DFT results

Formula, Space group, System, Method, Result
C₂Ge₈PbSi₈Sn, P1, -, PET-OMat-S (machine-learned potential), volume per atom 20.6 Å3/atom
LiNaSe₂Zn(110) surface, C2/m, 3.8 Å slab, PET-MAD-S 1.6 (machine-learned potential), surface energy γ 0.36 J/m²
CoHf₃, Cmcm, "rhodium-on-cobalt substitution, x_Rh = 25%", HSE06 hybrid DFT, density of states within about 0.4 eV of the Fermi energy 0.814 states/eV per atom
S₇SeSn₃Zr, Pm, "2D slab, 2-layer", GLLB-SC, harmonic average of the effective mass of holes over crystal directions 0.363 m0